First-principles data

optB88-vdW//rev-vdW-DF2 gives the reaction Ir(CH3C(O)CHC(CH2)O)(acac)* → Ir(acac)* + CH3C(O)CHC(CH2)O* on Si-terminated IrSi(011) (axes b < a < c) (acac: acetylacetonate) (remark: this method puts whole depositions too far uphill) a ΔE_rxn (species adsorbed separately) of -0.60 eV.
r2SCAN+rVV10//rev-vdW-DF2 gives the reaction Ru(tmm)(CO)* → Ru(tmm)* + CO* on Ru(0001) (tmm: trimethylenemethane) (remark: this method puts whole depositions too far uphill) a ΔE_rxn (species adsorbed separately) of 0.20 eV.
r2SCAN+rVV10//rev-vdW-DF2 gives surface decomposition of AlBrCl* to AlCl* + Br* on the Al termination of Al3Ta(110) (remark: this method puts whole depositions too far uphill) a ΔE_rxn (species adsorbed separately) of 0.57 eV.
RPBE//rev-vdW-DF2 gives CH3NH2(a) → CH2NH2(a) + H(a) on the Si-terminated (112) face of the tetragonal polymorph of MoSi2 (remark: not checked against measurements) a ΔE_rxn (species adsorbed separately) of 0.12 eV.
HSE06-D3(BJ)//r2SCAN+rVV10 gives the reaction C4H12NSi* + H2O → C4H13NOSi + H* at a full inhibitor layer of bis(dimethylamino)dimethylsilane (bound by SiMe2(NMe2)2 + H* → SiC4H12N* + C2H7N; 1.7 per nm²) on amorphous HfO2 surface with an OH density of 6.7 nm⁻² (slab cell with a surface area of 1.19 nm²) (remark: r2SCAN+rVV10 missed its lab check on layers' densities and losses; one patch of a glass that a learned potential made) a reaction energy from the separated reactants to the adsorbed products of 0.48 eV, an overall reaction energy, separated reactants to separated products of 1.14 eV and an E_des of the gaseous product of 0.66 eV.
rev-vdW-DF2 predicts that the reaction MoBr* + H* → Mo* + HBr* on Si-terminated Mo3Si(110) (remark: this method puts whole depositions too far uphill) has a ΔE_rxn (species adsorbed separately) of 1.83 eV.
ωB97M-V//r2SCAN+rVV10 with a CCSD(T) cluster correction predicts that the reaction H* + H* → H2(g) (recombinative desorption) at the two atoms of one dimer (Si-H and Si-H) on hydrogen-passivated silicon (001) 2×1 surface at −1.5% strain parallel to the surface (lateral cell area of 2.29 nm²) (remark: not checked against measurements) has an energy change of reaction, final state = separated products of 2.28 eV, a reaction energy ΔE before by-product desorption, products adsorbed of 2.22 eV and a desorption energy of the gas-phase product of 0.06 eV.
rev-vdW-DF2 on r2SCAN+rVV10 geometries predicts that the reaction Si-O + HF → Si-F + H-O of one molecule with one Si-O bond in x = 1.5 composition of a-SiOₓ modeled by Si44O66 (at one Si–O bond taken as typical, 1.63 Å long and at 146° to the leaving atom's other bond, attacked Si coordinated to 3 O and 1 Si, leaving O to 2 Si) (remark: the same calculation in r2SCAN+rVV10 missed its lab check on reaction energies; the glass is a bond-switching model) has a reaction energy relative to the gas-phase molecule and the pristine glass (negative = exothermic) of 0.22 eV.
optB88-vdW//r2SCAN+rVV10 predicts that the reaction [C5H7O2]* + Mo(NtBu)2(NMe2)2 → NMe2* + [C5H7O2]Mo(NtBu)2(NMe2)* (Mo(NtBu)2(NMe2)2 = bis(tert-butylimido)bis(dimethylamido)molybdenum) at a full inhibitor layer of acetylacetone (enol) (bound by Hacac + OH* → C5H7O2* + H2O; 3.6 per nm²), less one molecule per cell, on amorphous Al2O3 surface with an OH density of 7.2 nm⁻² (slab cell with a surface area of 1.11 nm²) (remark: not checked against measurements; one patch of a glass that a learned potential made; the slab has a lower form) has a reaction energy from the separated reactants to the adsorbed products of 0.18 eV.
optB88-vdW//rev-vdW-DF2 gives surface decomposition of SiCl2F* to SiCl2* + F* on the Si termination of CoSi2(111) (remark: not checked against measurements) a ΔE_rxn (species adsorbed separately) of 0.36 eV.
ωB97M-V//r2SCAN+rVV10 gives the reaction Hf(NEtMe)4 → Hf(NEtMe)3* + NEtMe* (with further changes of bonds, opening one of the surface's Si-O bonds; Hf(NEtMe)4 = tetrakis(ethylmethylamido)hafnium) on dried amorphous SiO2, with strained, exposed Si and 1.4 free OH per nm² (1.45 nm² cell) (remark: not checked against measurements; one patch of a glass that a learned potential made; other bonds change too; the slab has a lower form) a reaction energy before product desorption, relative to the separated reactants, with the surface annealed of -6.21 eV.
optB88-vdW//r2SCAN+rVV10 predicts that the reaction MoCl5 → MoCl4* + Cl* at a full inhibitor layer of tris(dimethylamino)(methyl)silane (bound by SiMe(NMe2)3 → SiC5H15N2* + C2H6N*; 1.3 per nm²), less one molecule per cell, on clean (110) facet of Mo (slab cell with a surface area of 1.54 nm²) (remark: not checked against measurements; other bonds change too) has a reaction energy from the separated reactants to the adsorbed products of -7.39 eV.
optB88-vdW//rev-vdW-DF2 predicts that Br transfer from adsorbed SiBrCl to the Si/Ti-terminated C54-TiSi2(131) surface (unit cell with a < b < c) to give SiCl* and Br* (remark: not checked against measurements) has a ΔE_rxn (species adsorbed separately) of -0.20 eV.
rev-vdW-DF2 on r2SCAN+rVV10 geometries predicts that the reaction Si-O + HBr → Si-Br + H-O of one molecule with one Si-O bond in phosphosilicate glass with one P to eight Si (modelled as Si32P4O74) (at one 1.61 Å bond picked as typical, with the attacked Si bonded to 4 O, and the leaving O to 2 Si at an angle of 162° to the bond) (remark: the same calculation in r2SCAN+rVV10 missed its lab check on reaction energies; the glass is a bond-switching model; the attacked bond doesn't fully break) has a reaction energy relative to the gas-phase molecule and the pristine glass (negative = exothermic) of 1.21 eV.
optB88-vdW//rev-vdW-DF2 gives the Al(C2H5)3Cl* fragmentation step giving Al(C2H5)2Cl* + C2H5* on a RhAl(110) slab with an Al/Rh mixed termination (remark: this method puts whole depositions too far uphill) a ΔE_rxn (species adsorbed separately) of -0.68 eV.
optB88-vdW//rev-vdW-DF2 predicts that the surface reaction COOH_ads → CO_ads + OH_ads over Co(0001) (remark: not checked against measurements) has a ΔE_rxn (species adsorbed separately) of -1.07 eV.